Computed values

(111) surface of silicon with one Br atop every top-layer Si atom, etch step (*Si)3SiBr + HBr(g) → (*Si)2SiBr2 + *SiH (HBr breaking the Si-Si back bond), periodic surface cell, 1.15 nm² in area by HSE06-D3(BJ)//r2SCAN+rVV10 (remark: not checked against measurements) -> adsorption energy before reaction (negative if bound) -0.22 eV, reaction energy (from the separated reactants to the product) 2.23 eV
a-SiO2 surface, OH coverage 4.1 nm⁻², etch step (*O)2SiF2 + H2O(g) → (*O)SiF2(OH) + *OH (H2O breaking the Si-O back bond; once the site has reacted with 1 HF), Si site, starting bonds (Å): F 1.57, F 1.57, O 1.61, O 1.61, cell 1.45 nm² by rev-vdW-DF2//r2SCAN+rVV10 (remark: not checked against measurements; one patch of a glass that a learned potential made; one site of one small amorphous model; the surface is metastable, as it has a lower form) -> adsorption energy before reaction (negative if bound) -0.75 eV, reaction energy (from the separated reactants to the product) -0.36 eV, reaction energy (from the separated reactants to the product, at the best site found) -0.58 eV
bare AlN(10-10), etch step PF3(g) → F (on 1 Al) + PF2 (on 1 Al and 1 N) (PF3 breaking its P-F bond), 0.93 nm² cell by rev-vdW-DF2//r2SCAN+rVV10 (remark: not checked against measurements) -> adsorption energy before reaction (negative if bound) -0.93 eV, reaction energy (from the separated reactants to the product) -3.26 eV
β-Si3N4(10-10) surface with 4.5 NH2/nm² and 4.5 NH/nm², reaction N-H* + HfCl4 → N-HfCl3* + HCl (first ligand exchange), slab model with a 1.32 nm² lateral cell by HSE06-D3(BJ)//r2SCAN+rVV10 (remark: not checked against measurements) -> adsorption energy before reaction (negative if bound) -2.34 eV, reaction energy (from the separated reactants to the separated products) -0.74 eV, reaction energy (from the separated reactants to the separated products, at the best site found) -0.97 eV, reaction energy (from the separated reactants to the adsorbed products, before desorption) -2.27 eV, desorption energy of the gaseous product 1.52 eV
bare Ge(100) slab with p(2×2) dimer buckling, etch step COF2(g) → COF (on 1 Ge) + F (on 1 Ge) (COF2 breaking its C-F bond), simulation box with 1.28 nm² in-plane area by HSE06-D3(BJ)//r2SCAN+rVV10 (remark: not checked against measurements) -> adsorption energy before reaction (negative if bound) -0.34 eV, reaction energy (from the separated reactants to the product) -1.81 eV
H-terminated Si(001)-(2×1) apart from the reaction site, with one subsurface Ge atom directly below the reaction site, reaction SiHCl3(g) → SiHCl2* + Cl* (dissociative adsorption) at the two atoms of one dimer (bare Si and bare Si), slab model with a 2.36 nm² lateral cell by ωB97M-V//r2SCAN+rVV10 (remark: not checked against measurements) -> adsorption energy before reaction (negative if bound) -0.45 eV, reaction energy (from the separated reactants to the product) -2.56 eV
bare amorphous HfO2, etch step *Hf + *OH + HF(g) → *Hf-F + H2O(g) (HF turning OH into H2O; once the site has reacted with 1 HF), 1.19 nm² cell by rev-vdW-DF2//r2SCAN+rVV10 (remark: not checked against measurements; one patch of a glass that a learned potential made) -> adsorption energy before reaction (negative if bound) -0.44 eV, reaction energy (from the separated reactants to the separated products) -0.08 eV, reaction energy (from the separated reactants to the adsorbed products, before desorption) -0.51 eV, desorption energy of the gaseous product 0.43 eV